In the lab, Lu2O3 (Ia-3) shows an electron affinity of 2 eV. HISS predicts that a (100)-oriented monoclinic lutetium(III) oxide surface (11.2 Å thick) has a conduction band minimum below the vacuum level of 1.43 eV.
r²SCAN+D3(BJ) predicts that a two-dimensional (2D) nanosheet of PbMnBr4 (lead manganese bromide) (No. 10) (3 layers thick) has a conduction band minimum below the vacuum level of 3.64 eV.